{"formula": "Ti substituting for Al at the coincidence interface of RuAl(110) with N-terminated TiN(111)", "case": "substituting for Al 0.7 Å from the interface plane, one solute atom per 1.64 nm², matched at 13:21 surface cells, rotated by 11.3°, TiN strained by 1.7% and -1.2%", "xc": "r2SCAN", "remark": "not checked against measurements; an idealized interface, with no sites tried inside the TiN", "segregation energy from a substitutional site in bulk RuAl (negative if bound) [eV]": -0.65}